Relaxed structures from a DFT study of these cases:
- the sublimation Ga2(C7H16NO)2(tBu)4(s) → Ga2(C7H16NO)2(tBu)4(g) (C7H16NO has SMILES CC(C)(C)NCCC[O-]); molecular crystal, an ordered model of a disordered crystal
- the sublimation 1/2 Ga2(C7H16NO)2(tBu)4(s) → GaC15H34NO(g) (C7H16NO has SMILES CC(C)(C)NCCC[O-]); molecular crystal, an ordered model of a disordered crystal
- solid Ga2(C7H16NO)2(tBu)4 (C7H16NO has SMILES CC(C)(C)NCCC[O-]); molecular crystal, an ordered model of a disordered crystal
- gaseous Ga2(C7H16NO)2(tBu)4 (C7H16NO has SMILES CC(C)(C)NCCC[O-]); an ordered model of a disordered crystal
- gaseous GaC15H34NO, the monomer of Ga2(C7H16NO)2(tBu)4 (C7H16NO has SMILES CC(C)(C)NCCC[O-]); an ordered model of a disordered crystal

They can include metastable forms, forms that only their symmetry keeps from distorting, and reference structures, such as a clean host or a free molecule. Many lattices were held, and may come from another functional.

The crystal (GaC15H34NO), relaxed in rev-vdW-DF2 with the lattice free:
{"group": "C2/c", "cell": {"a": 24.306, "b": 11.119, "c": 26.877, "beta": 107.92}, "sites": [["C", "8f", 0.0041, 0.4731, 0.618], ["C", "8f", 0.0352, 0.4103, 0.1396], ["C", "8f", 0.0472, 0.1879, 0.8189], ["C", "8f", 0.0558, 0.1669, 0.3352], ["C", "8f", 0.0626, 0.038, 0.0994], ["C", "8f", 0.067, 0.2428, 0.9736], ["C", "8f", 0.0758, 0.3956, 0.5043], ["C", "8f", 0.0859, 0.1867, 0.4758], ["C", "8f", 0.0896, 0.3566, 0.7814], ["C", "8f", 0.0963, 0.0467, 0.1969], ["C", "8f", 0.098, 0.4056, 0.1397], ["C", "8f", 0.0989, 0.329, 0.2955], ["C", "8f", 0.1009, 0.2676, 0.8267], ["C", "8f", 0.1038, 0.1467, 0.6516], ["C", "8f", 0.1047, 0.2598, 0.3459], ["C", "8f", 0.1079, 0.0087, 0.6489], ["C", "8f", 0.1099, 0.3147, 0.4782], ["C", "8f", 0.1253, 0.2534, 0.9627], ["C", "8f", 0.1461, 0.1265, 0.9548], ["C", "8f", 0.1522, 0.1877, 0.8268], ["C", "8f", 0.1629, 0.1928, 0.3622], ["C", "8f", 0.1702, 0.3095, 0.01], ["C", "8f", 0.1739, 0.3128, 0.511], ["C", "8f", 0.1903, 0.0165, 0.6111], ["C", "8f", 0.1956, 0.4911, 0.1861], ["C", "8f", 0.2123, 0.4794, 0.1358], ["C", "8f", 0.2192, 0.3827, 0.2221], ["C", "8f", 0.2212, 0.3924, 0.7142], ["C", "8f", 0.2238, 0.4874, 0.4233], ["C", "8f", 0.2489, 0.4676, 0.8812], ["Ga", "8f", 0.1047, 0.3721, 0.4053], ["Ga", "8f", 0.1142, 0.3504, 0.8963], ["H", "8f", 0.0078, 0.242, 0.8135], ["H", "8f", 0.0089, 0.4545, 0.5791], ["H", "8f", 0.0118, 0.3345, 0.1155], ["H", "8f", 0.0127, 0.209, 0.3216], ["H", "8f", 0.0188, 0.0143, 0.1001], ["H", "8f", 0.0236, 0.3968, 0.6437], ["H", "8f", 0.0289, 0.392, 0.4836], ["H", "8f", 0.0329, 0.3955, 0.1797], ["H", "8f", 0.0331, 0.2021, 0.9406], ["H", "8f", 0.0397, 0.1816, 0.4529], ["H", "8f", 0.0401, 0.1322, 0.7832], ["H", "8f", 0.0508, 0.3306, 0.9819], ["H", "8f", 0.0514, 0.1254, 0.8517], ["H", "8f", 0.0525, 0.4158, 0.779], ["H", "8f", 0.0538, 0.0187, 0.1996], ["H", "8f", 0.0571, 0.3765, 0.2813], ["H", "8f", 0.0578, 0.112, 0.3699], ["H", "8f", 0.0588, 0.1044, 0.304], ["H", "8f", 0.0604, 0.1737, 0.6522], ["H", "8f", 0.0657, 0.1366, 0.097], ["H", "8f", 0.0681, 0.0013, 0.5636], ["H", "8f", 0.0717, 0.1846, 0.0082], ["H", "8f", 0.0804, 0.3077, 0.7437], ["H", "8f", 0.0821, 0.3653, 0.5451], ["H", "8f", 0.0893, 0.4904, 0.5061], ["H", "8f", 0.0896, 0.1549, 0.5159], ["H", "8f", 0.0972, 0.1456, 0.1948], ["H", "8f", 0.0992, 0.4167, 0.0992], ["H", "8f", 0.1016, 0.2662, 0.2642], ["H", "8f", 0.1097, 0.1223, 0.459], ["H", "8f", 0.1115, 0.1913, 0.6177], ["H", "8f", 0.1152, 0.078, 0.9224], ["H", "8f", 0.1153, 0.3141, 0.1523], ["H", "8f", 0.1209, 0.4915, 0.7059], ["H", "8f", 0.1276, 0.414, 0.7853], ["H", "8f", 0.1294, 0.0183, 0.2332], ["H", "8f", 0.1335, 0.3962, 0.3007], ["H", "8f", 0.1354, 0.1821, 0.6874], ["H", "8f", 0.1428, 0.1413, 0.7885], ["H", "8f", 0.1515, 0.0724, 0.9907], ["H", "8f", 0.1592, 0.4021, 0.018], ["H", "8f", 0.1608, 0.1175, 0.8571], ["H", "8f", 0.1619, 0.0075, 0.0717], ["H", "8f", 0.1638, 0.127, 0.3314], ["H", "8f", 0.1704, 0.1417, 0.399], ["H", "8f", 0.1737, 0.2554, 0.0456], ["H", "8f", 0.1785, 0.28, 0.5511], ["H", "8f", 0.1883, 0.1273, 0.9473], ["H", "8f", 0.1911, 0.4494, 0.608], ["H", "8f", 0.1924, 0.2395, 0.8325], ["H", "8f", 0.1927, 0.1166, 0.6123], ["H", "8f", 0.1942, 0.4025, 0.5149], ["H", "8f", 0.1942, 0.0191, 0.1865], ["H", "8f", 0.1994, 0.2515, 0.4942], ["H", "8f", 0.1997, 0.3914, 0.117], ["H", "8f", 0.2, 0.2537, 0.367], ["H", "8f", 0.2017, 0.2968, 0.2033], ["H", "8f", 0.2071, 0.377, 0.749], ["H", "8f", 0.2073, 0.3148, 0.6879], ["H", "8f", 0.2078, 0.3903, 0.2588], ["H", "8f", 0.2136, 0.3119, 0.005], ["H", "8f", 0.2201, 0.4967, 0.8426], ["H", "8f", 0.2311, 0.1044, 0.2729], ["H", "8f", 0.2333, 0.1226, 0.7676], ["H", "8f", 0.2336, 0.3906, 0.4304], ["H", "8f", 0.2407, 0.0114, 0.8555], ["H", "8f", 0.2445, 0.4656, 0.9607], ["H", "8f", 0.25, 0.1318, 0.1191], ["N", "8f", 0.1318, 0.4979, 0.672], ["N", "8f", 0.166, 0.0345, 0.1499], ["O", "8f", 0.056, 0.4817, 0.8857], ["O", "8f", 0.1624, 0.4978, 0.9088]]}

A free molecule (30 C, 2 Ga, 68 H, 2 N and 2 O atoms), relaxed in rev-vdW-DF2:
104
pbc="F F F"
H 0.493 3.923 -4.035
H -4.192 -2.413 2.41
H 1.449 6.346 -3.866
H 3.083 5.758 -3.456
H 2.829 6.708 -4.934
H 4.154 3.904 -4.857
H 3.856 4.806 -6.355
H 3.224 3.143 -6.179
H 0.184 5.347 -5.852
H 1.57 5.73 -6.901
H 0.941 4.056 -6.823
H -2.507 -5.518 2.535
H -3.531 -6.307 3.771
H -2.328 -5.1 4.261
H -4.163 -3.719 5.421
H -5.369 -4.939 4.958
H -5.616 -3.232 4.506
H -5.892 -3.944 2.066
H -5.624 -5.643 2.525
H -4.603 -4.885 1.266
H -3.212 -0.583 -2.226
H -2.023 0.669 -1.791
H -2.583 -0.487 -0.559
H -2.025 -2.985 -0.803
H -0.934 -3.539 -2.1
H -2.568 -2.958 -2.495
H -1.734 -1.306 -4.122
H -0.514 -0.088 -3.694
H -0.047 -1.8 -3.85
H 0.784 -4.117 -0.204
H 1.706 -3.28 1.068
H 2.543 -4.363 -0.069
H 3.334 -1.333 0.424
H 3.63 -1.001 -1.298
H 4.154 -2.544 -0.588
H 2.323 -2.192 -3.11
H 1.21 -3.519 -2.694
H 2.959 -3.711 -2.434
H 0.936 1.072 4.656
H 1.697 2.515 3.94
H 2.692 1.319 4.802
H 3.185 -0.936 3.822
H 2.429 -1.458 2.296
H 1.431 -1.224 3.748
H 4.216 1.092 2.839
H 3.597 0.686 1.22
H 3.259 2.284 1.929
H -2.489 3.285 0.622
H -2.517 1.506 0.713
H -1.429 2.315 -0.435
H -0.709 2.639 3.847
H -2.079 1.675 3.242
H -2.087 3.443 3.061
H 0.528 3.721 0.408
H 0.893 3.813 2.152
H -0.558 4.609 1.498
H 2.349 3.969 -2.347
H 3.067 2.683 -3.341
H -1.858 -3.011 4.098
H -3.1 -1.809 4.498
H 2.85 1.037 -1.373
H 2.213 2.399 -0.429
H -0.066 -2.45 2.41
H -1.389 -2.588 1.224
H 1.01 1.291 -3.037
H 0.277 2.574 -2.05
H -1.252 -0.594 3.553
H -2.517 -0.603 2.304
N 1.437 3.602 -4.274
N -3.467 -3.046 2.762
O 1.063 0.685 -0.361
O -0.221 -0.888 1.032
C 2.383 5.937 -4.286
C 3.412 4.089 -5.649
C 1.144 4.964 -6.236
C -3.055 -5.359 3.476
C -4.856 -4.023 4.622
C -5.118 -4.713 2.223
C -2.305 -0.381 -1.62
C -1.693 -2.785 -1.836
C -0.838 -1.122 -3.494
C 1.737 -3.606 0.017
C 3.345 -1.785 -0.578
C 2.12 -2.987 -2.373
C 1.828 1.435 4.117
C 2.286 -0.821 3.181
C 3.349 1.208 2.157
C -1.855 2.376 0.578
C -1.438 2.545 3.027
C 0.079 3.705 1.415
C 2.107 3.147 -3.059
C -2.576 -2.302 3.651
C 1.918 1.567 -1.094
C -0.839 -1.877 1.861
C 1.241 2.116 -2.341
C -1.806 -1.248 2.853
C 2.101 4.648 -5.082
C -4.116 -4.266 3.293
C -1.187 -1.343 -2.017
C 2.01 -2.439 -0.944
C 2.081 0.654 2.821
C -0.77 2.444 1.65
Ga 0.444 -1.151 -0.829
Ga 0.516 0.878 1.548

A free molecule (30 C, 2 Ga, 68 H, 2 N and 2 O atoms), relaxed in rev-vdW-DF2:
104
pbc="F F F"
H 2.902 1.336 -4.423
H -2.505 -1.703 4.467
H 5.149 -0.126 -3.345
H 5.108 0.701 -4.926
H 6.404 1.08 -3.765
H 4.537 3.194 -5.033
H 5.821 3.546 -3.848
H 4.161 4.094 -3.538
H 5.845 2.297 -1.61
H 4.197 2.868 -1.276
H 4.557 1.12 -1.229
H -3.786 -5.018 4.961
H -4.176 -3.944 3.581
H -4.091 -3.286 5.237
H -2.063 -4.604 2.35
H -1.707 -5.735 3.685
H -0.484 -4.549 3.184
H -1.84 -3.155 6.429
H -0.34 -3.63 5.583
H -1.506 -4.871 6.083
H 0.015 5.458 -0.29
H -1.191 4.715 -1.365
H 0.51 4.186 -1.427
H 1.545 2.933 0.523
H 0.576 2.496 1.947
H 1.001 4.202 1.646
H -1.853 3.348 2.14
H -1.329 4.988 1.703
H -2.62 4.194 0.774
H -4.101 2.118 0.633
H -3.992 0.379 0.257
H -5.176 1.402 -0.591
H -3.021 -0.397 -2.035
H -2.648 0.832 -3.27
H -4.327 0.576 -2.749
H -2.773 3.301 -2.742
H -3.442 3.858 -1.189
H -4.486 3.017 -2.355
H -0.027 -2.712 -2.716
H -1.568 -1.823 -2.655
H -1.562 -3.597 -2.547
H -0.803 -4.796 -0.545
H -0.11 -3.954 0.858
H 0.788 -4.011 -0.678
H -2.916 -3.471 -0.442
H -2.321 -2.613 1.001
H -2.893 -1.692 -0.404
H 3.946 -1.624 -0.58
H 2.781 -0.781 -1.626
H 2.53 -2.501 -1.201
H 2.11 0.623 1.814
H 2.456 1.034 0.118
H 3.697 0.223 1.109
H 2.031 -3.128 1.306
H 1.876 -1.825 2.513
H 3.452 -2.164 1.767
H 2.1 3.423 -3.228
H 2.047 2.358 -1.804
H -0.458 -2.28 2.453
H 0.04 -2.073 4.14
H -0.626 0.092 -3.291
H 1.097 -0.228 -2.957
H -2.593 -0.454 2.027
H -2.07 1.216 2.367
H 0.616 1.77 -4.457
H -0.145 2.575 -3.081
H 0.193 0.11 3.131
H -1.199 0.121 4.22
N 3.061 1.495 -3.421
N -2.075 -2.34 3.788
O 0.037 0.554 -1.363
O -1.008 0.277 0.877
C 5.336 0.831 -3.854
C 4.76 3.271 -3.956
C 4.779 2.062 -1.751
C -3.64 -4.012 4.539
C -1.565 -4.704 3.326
C -1.414 -3.849 5.684
C -0.302 4.5 -0.752
C 0.703 3.252 1.156
C -1.66 4.016 1.284
C -4.145 1.377 -0.184
C -3.277 0.611 -2.393
C -3.464 3.039 -1.924
C -1.021 -2.68 -2.237
C -0.216 -3.907 -0.237
C -2.333 -2.59 -0.101
C 2.865 -1.523 -0.814
C 2.609 0.272 0.896
C 2.362 -2.111 1.566
C 2.004 2.362 -2.907
C -0.762 -1.821 3.413
C 0.27 0.481 -2.779
C -1.708 0.201 2.128
C 0.637 1.842 -3.352
C -0.822 -0.3 3.268
C 4.465 1.936 -3.245
C -2.151 -3.714 4.337
C -0.575 3.462 0.345
C -3.134 1.675 -1.302
C -0.925 -2.629 -0.707
C 2.098 -1.095 0.449
Ga -1.284 1.732 -0.455
Ga 0.151 -1.012 -0.106

A free molecule (15 C, 1 Ga, 34 H, 1 N and 1 O atoms), relaxed in rev-vdW-DF2:
52
pbc="F F F"
H 2.138 2.468 1.545
H 2.24 3.663 3.872
H 1.467 2.288 4.705
H 3.113 2.782 5.152
H 2.313 -0.09 4.286
H 3.977 0.39 4.672
H 3.613 -0.37 3.095
H 4.202 3.263 2.279
H 5.055 2.39 3.575
H 4.782 1.6 1.992
H -4.667 0.762 -3.628
H -4.177 0.999 -1.925
H -4.715 -0.605 -2.489
H -3.23 -1.967 -4.086
H -1.67 -1.308 -4.643
H -3.194 -0.59 -5.212
H -2.487 1.709 -4.442
H -1.953 1.983 -2.761
H -0.928 1.054 -3.889
H -1.584 -3.445 -2.942
H -2.288 -3.786 -1.34
H -0.719 -4.492 -1.792
H -1.159 -2.817 0.791
H 0.331 -1.849 0.636
H 0.352 -3.584 0.249
H 1.288 -1.303 -1.684
H 0.509 -1.96 -3.15
H 1.345 -3.049 -2.019
H -1.39 -0.433 1.54
H -1.975 1.242 1.662
H 0.186 1.763 2.941
H 0.794 0.114 2.687
H 0.611 0.402 0.22
H 0.021 2.061 0.433
O -2.039 0.481 -0.235
N 2.147 1.575 2.047
Ga -1.742 -0.744 -1.552
C 2.42 2.665 4.304
C 3.237 0.327 3.859
C 4.343 2.272 2.744
C -4.142 0.295 -2.77
C -2.692 -1.036 -4.33
C -1.969 1.245 -3.578
C -1.346 -3.582 -1.876
C -0.257 -2.66 0.179
C 0.702 -2.149 -2.08
C -1.389 0.55 1.027
C 0.771 1.124 2.242
C 0.043 1.06 0.903
C 3.007 1.713 3.243
C -2.699 -0.042 -3.166
C -0.593 -2.379 -1.287

A free molecule (15 C, 1 Ga, 34 H, 1 N and 1 O atoms), relaxed in rev-vdW-DF2:
52
pbc="F F F"
H -0.905 -1.48 3.363
H -2.632 0.802 1.792
H -4.138 -0.118 1.981
H -3.042 0.083 3.373
H -1.848 -2.484 0.093
H -1.97 -0.72 -0.165
H -3.445 -1.68 0.044
H -2.993 -2.458 3.682
H -4.089 -2.633 2.29
H -2.526 -3.505 2.314
H 2.993 -1.534 -3.689
H 3.722 -0.727 -2.277
H 2.888 0.235 -3.529
H 0.315 0.089 -3.758
H -0.611 -1 -2.692
H 0.466 -1.675 -3.937
H 1.679 -3.064 -2.179
H 2.368 -2.276 -0.728
H 0.604 -2.414 -0.916
H 1.843 3.41 0.406
H 0.321 2.861 1.153
H 0.32 4.271 0.068
H -1.514 3.164 -1.306
H -1.484 1.729 -0.257
H -1.271 1.55 -2.018
H 0.877 2.441 -3.152
H 2.148 3.214 -2.166
H 0.583 4.027 -2.399
H 2.032 1.514 2.044
H 3.331 0.347 2.388
H -0.43 0.692 2.157
H -0.017 -0.376 0.795
H 1.682 -1.537 2.278
H 1.321 -0.357 3.564
O 2.579 0.21 0.489
N -0.937 -1.405 2.342
Ga 1.406 0.587 -0.862
C -3.079 -0.076 2.283
C -2.401 -1.576 0.377
C -3.031 -2.566 2.584
C 2.857 -0.709 -2.96
C 0.36 -0.858 -3.195
C 1.546 -2.231 -1.459
C 0.764 3.268 0.231
C -1.023 2.182 -1.15
C 1.062 3.039 -2.244
C 2.364 0.471 1.866
C -0.06 -0.328 1.906
C 1.346 -0.503 2.467
C -2.349 -1.378 1.899
C 1.531 -0.893 -2.208
C 0.488 2.376 -0.981

A free molecule (15 C, 1 Ga, 34 H, 1 N and 1 O atoms), relaxed in rev-vdW-DF2:
52
pbc="F F F"
H 0.61 -0.813 1.718
H -2.87 -2.777 0.479
H -3.009 -1.46 1.66
H -2.622 -1.096 -0.044
H 0.807 -2.726 0.017
H -0.407 -1.972 -1.051
H -0.703 -3.586 -0.36
H -1.207 -2.485 3.191
H -1.185 -3.875 2.089
H 0.334 -3.033 2.471
H 2.512 -1.593 0.606
H 2.954 0.037 1.204
H 4.026 -0.837 0.082
H 3.033 2.033 -0.399
H 2.63 1.812 -2.119
H 4.099 1.057 -1.457
H 3.352 -1.143 -2.355
H 1.795 -1.869 -1.903
H 1.838 -0.448 -2.973
H -2.021 -0.671 -2.084
H -0.633 -0.291 -3.132
H -2.179 0.565 -3.348
H -1.125 2.823 -3.133
H 0.46 2.018 -3.035
H -0.017 3.193 -1.782
H -2.005 2.661 -0.238
H -2.809 1.072 -0.306
H -2.997 2.22 -1.648
H -0.855 2.905 1.656
H 0.671 3.243 2.508
H -1.435 -0.442 3.13
H -1.922 0.661 1.825
H 0.768 0.878 3.3
H -0.716 1.707 3.814
O 0.884 2.042 0.865
N -0.32 -0.619 1.318
Ga 0.42 0.683 -0.338
C -2.451 -1.805 0.778
C -0.271 -2.594 -0.155
C -0.741 -2.886 2.278
C 2.964 -0.626 0.322
C 3.043 1.311 -1.229
C 2.302 -0.909 -2.085
C -1.485 0.15 -2.588
C -0.388 2.382 -2.431
C -2.273 1.826 -0.905
C 0.117 2.451 1.963
C -1.051 0.209 2.325
C -0.184 1.308 2.932
C -0.956 -1.972 1.062
C 2.266 0.029 -0.875
C -1.046 1.252 -1.62
